Computed values

Crystal  System  Functional  Remark  Result
the reaction BH3* → BH2* + H* on Ru(0001) precovered with 11.8 F per nm²  1.02 nm² cell  harmonic transition-state theory on rev-vdW-DF2  this method missed its lab check on clean surfaces' barriers; the barrier may be too high, as the path starts above the reactants' lowest state; any barrier to entering the layer is left out  log10(s_r) at 300 °C, with s_r the reactive sticking coefficient without blocking by the layer -0.8
elementary reaction SiH2Cl2* → SiHCl2* + H* on the Si-terminated (111) surface of C54-phase TiSi2 at a preadsorbed Cl coverage of 10.3 nm⁻²  supercell area of 1.36 nm²  harmonic transition-state theory on optB88-vdW//rev-vdW-DF2  the same calculation in rev-vdW-DF2 missed its lab check on clean surfaces' barriers; the layer has a lower arrangement that the search missed; the surface itself rearranges; counts from the reactant's rearranged layer; the top may be too high, as its layer is in a higher form than the reactant's; may include a further rebuilding of the surface  log10(s_r) at 300 °C, with s_r the reactive sticking coefficient without blocking by the layer -14.0
elementary step *Si2H6 → 2 *SiH3 on Mo(110) in the presence of 4.5 preadsorbed N(CH3)2 species per nm²  supercell area of 1.12 nm²  harmonic transition-state theory on RPBE//rev-vdW-DF2  only an estimate, as no saddle converged  log10(s_r) at 300 °C, with s_r the reactive sticking coefficient without blocking by the layer -24.3
MoOCl4(ads) → MoOCl3(ads) + Cl(ads) on MoSi2(112) (tetragonal, Si termination, O precoverage 12.1 nm⁻²)  supercell area of 1.24 nm²  harmonic transition-state theory on rev-vdW-DF2  this method missed its lab check on clean surfaces' barriers; the layer has a lower arrangement that the search missed; the surface itself rearranges; may include a further rebuilding of the surface; any barrier to entering the layer is left out  log10(s_r) at 300 °C, with s_r the reactive sticking coefficient without blocking by the layer 0.0
Cl–H bond scission in adsorbed HCl on Rh(111) with a Cl precoverage of 7.0 × 10^14 cm⁻²  supercell area of 1.01 nm²  harmonic transition-state theory on optB88-vdW//rev-vdW-DF2  the same calculation in rev-vdW-DF2 missed its lab check on clean surfaces' barriers; any barrier to entering the layer is left out  log10(s_r) at 300 °C, with s_r the reactive sticking coefficient without blocking by the layer -3.2
reaction chd* → cyclo[CH2CHCHCHCHCH]* + H* on Ir(111) precovered with 11.6 F per nm²  1.03 nm² cell, chd: 1,3-cyclohexadiene  harmonic transition-state theory on rev-vdW-DF2  this method missed its lab check on clean surfaces' barriers; any barrier to entering the layer is left out; may be too fast, as any rise to the separated fragments isn't counted  log10(s_r) at 300 °C, with s_r the reactive sticking coefficient without blocking by the layer 0.0
reaction Al(hfac)I2* → AlI2* + hfac* on Al-terminated θ-CuAl2(001)  hfac: hexafluoroacetylacetonate  harmonic transition-state theory on rev-vdW-DF2  this method missed its lab check on barriers  common logarithm of the reaction probability per molecule striking the surface from the gas at 300 °C 0.0
SiH3CH3* fragmentation step giving CH3* + SiH3* on a Ti5Si3(0001) slab with an Si/Ti mixed termination  -  harmonic transition-state theory on RPBE//rev-vdW-DF2  the program warned about an electronic state; it probably has a faster way to split  common logarithm of the reaction probability per molecule striking the surface from the gas at 300 °C -0.8